First-principles data

Within DFT (LDA), Cd substituting for Al (next to 5 Al, 8 Cu and 1 Zr) in ZrCu7Al5 (Cm) (1 in 10) is found to have a density of states N(E) averaged over approximately EF ± 0.4 eV of 0.315 states/eV per atom.
CsKTe (P4/nmm, no. 129) was studied in PET-OMat-S (machine-learned potential), where its volume per atom equals 49.0 Å³/atom.
Within DFT-HSE06, Sc2Ti2Sn2O (I4/mmm) is found to have a density of states N(E) averaged over approximately EF ± 0.4 eV of 0.686 states/eV per atom.
Within DFT (LDA), LiNaPb2S3 (Cm, no. 8) is found to have a formation energy of -0.91 eV per atom.
Within DFT-HSE06, Ba4BrFN2 (C2/m, no. 12) is found to have an a-axis lattice constant of 4.056 Å, a c lattice constant of 43.76 Å, a ρ_calc of 5.404 g/cm^3, a mean nearest-neighbor separation of 2.875 Å and an average distance between Ba and its 3 nearest neighbours of 2.766 Å.
Within HSEsol, the (110) surface of TiV2 (I4/mmm, no. 139) (6.4-Å-thick slab) is found to have a density of states N(E) averaged over approximately EF ± 0.2 eV of 1.108 states/eV per atom.
The (100) surface of Ag3AsSe4 (Pmn2_1, no. 31) (4.0-Å-thick slab) was studied in HLE17, where its ionization energy equals 6.45 eV.
The (001) surface of Cr2Pt4Rh3 (C2/m, no. 12) (22.9-Å-thick slab) was studied in DFT-r2SCAN (remark: not the ground state; doubtful), where its density of states N(E) averaged over approximately EF ± 0.2 eV equals 1.069 states/eV per atom, its spin polarisation near the Fermi level equals 34.97 % and its maximum local spin moment equals 3.216 Bohr magnetons.
In2SiO5 (P-1) was studied in DFT-HSE06 (remark: doubtful: it includes the strain energy of another functional's geometry), where its formation energy equals -2.10 eV per atom.
Within DFT (LDA), Bi substituting for Sn in Ca2SnO4 (Imma) (1 in 4) (remark: doubtful: it includes the strain energy of another functional's geometry) is found to have a substitutional energy of 2.59 eV.
A (0001) slab of Co3Fe2 (around 10 Å thick, {111} surface in the parent cubic setting, substitutional Mn on the outermost Fe sites) was studied in PBEsol+SOC (remark: doubtful), where its electron work function equals 5.41 eV.
Within DFT-PBEsol, Na substituting for Sn in A15 Mo3Sn (Pm-3n) (1 in 8) is found to have a substitutional energy of 3.32 eV.